gas-phase reaction SiMe2(NMe2)2 → SiHMe2(NMe2) + MeN=CH2 / ωB97M(2)//PBE0-D3(BJ) (remark: not checked against measurements) / activation enthalpy at 298 K (one step) 330.3 kJ/mol
OSG (SiCOH) with two methyl groups per three Si atoms (modeled as Si$_{27}$C$_{18}$O$_{45}$H$_{54}$), reaction Si-CH3 + H2 → Si-H + CH4 of one molecule with one Si-CH3 bond, at one 1.83 Å bond picked as typical, with the attacked Si bonded to 3 O and 1 C, and the leaving C to 3 H and 1 Si at angles of 109°, 110° and 113° to the bond / transition-state theory on r2SCAN+rVV10 (remark: not checked against measurements; the glass is a bond-switching model; other bonds change too; may be several orders of magnitude too high; no tunnelling or back reaction) / log10 of the rate constant in s⁻¹ (once the molecule is beside the bond, 25 °C) -43.8 / log10 of the rate per bond in s⁻¹ (in equilibrium with the gas at 1 bar, 25 °C) -45.7
clean Ru(0001) surface, reaction Ru(chd)(CO)3 → C9H7O3Ru* + H* (by C-H scission; Ru(chd)(CO)3 = tricarbonyl(1,3-cyclohexadiene)ruthenium) at a full inhibitor layer of ethanol (bound by EtOH → C2H5O* + ½ H2; 5.7 per nm²), less one molecule per cell,, 1.57 nm² cell, gas at 10 Pa / transition-state theory on r2SCAN+rVV10 (remark: not checked against measurements; an unconfirmed saddle; assumes that the H is carried off; the inhibitors move aside, over an unknown barrier; with estimated vibrations) / log10 of the net rate per site in s⁻¹, ignoring competing reactions (150 °C) -2.4 / log10 of the net rate per site in s⁻¹, ignoring competing reactions (250 °C) -2.7 / log10 of the net rate per site in s⁻¹, ignoring competing reactions (350 °C) -2.8
CH$_2$CN* dissociation into CH$_2$* and CN* on the Co/Si-terminated CoSi(100) surface / harmonic transition-state theory on RPBE//rev-vdW-DF2 / log10 of the forward rate constant in s⁻¹ (200 °C) 2.9 / log10 of the forward rate constant in s⁻¹ (300 °C) 4.6 / log10 of the forward rate constant in s⁻¹ (400 °C) 5.8 / log10 of the backward rate constant in s⁻¹ (300 °C, per site at unit coverages) 6.8